Computed values

crystal  space group  method  critical temperature for superconductivity with Coulomb parameter μ* = 0.10 [K]  critical temperature for superconductivity with Coulomb parameter μ* = 0.16 [K]
C15 V₂Ta  Fd3̄m  PBEsol + spin-orbit coupling  7.1  3.4
gold  -  PBEsol + spin-orbit coupling  0.00  0.00
Sc₈CN₃  R3̄m  DFT-r2SCAN  0.00  0.00
YTiNi intermetallic  P4/nmm  DFT-r2SCAN  1.7  0.48
B2 WTa  -  PBEsol + spin-orbit coupling  0.49  0.00
titanium gallium nitride Ti₃GaN  Cmcm  DFT-r2SCAN  0.76  0.00
lanthanum copper silicide LaCuSi  P6₃/mmc  DFT-r2SCAN  0.00  0.00
BaPtP  P213  DFT-r2SCAN  0.15  0.00
SrHg₃ intermetallic  P6₃/mmc  DFT-r2SCAN  3.1  2.1
Y5Zr3Ni16As12  P-62m  DFT-PBEsol  0.57  0.00
yttrium platinum antimonide YPt₅Sb  P4/mmm  PBEsol + spin-orbit coupling  0.00  0.00
ThTc2  P63/mmc  PBEsol + spin-orbit coupling  3.3  1.5
La₂NiGa₁₀ intermetallic  I4/mmm  DFT-r2SCAN  0.00  0.00
ZrPtCu₄ intermetallic  F4̄3m  DFT-r2SCAN  0.00  0.00
Ta4NbRh  Cmmm  DFT-r2SCAN  0.00  0.00
strontium palladium copper germanide Sr₂Pd₃CuGe₄  P4̄m2  DFT-r2SCAN  3.4  1.7
Zr₆ON₂  Pnnm  DFT-r2SCAN  6.5  2.9
NaCl-type scandium monoselenide  -  DFT-r2SCAN  12  8.7
tin telluride Sn₅Te₆  R3̄m  DFT-r2SCAN  1.1  0.37
Zr2GeSiTe2  P-4m2  DFT-r2SCAN  0.00  0.00
ThNiIn  P-62m  PBEsol + spin-orbit coupling  0.48  0.00
scandium bismuth selenide Sc₅Bi₄Se  I4/mmm  PBEsol + spin-orbit coupling  0.35  0.00
CaNb2Ru3  P4/mmm  DFT-r2SCAN  0.00  0.00
Sr₂ZnSn₃ intermetallic  P6₃/mmc  PBEsol + spin-orbit coupling  0.00  0.00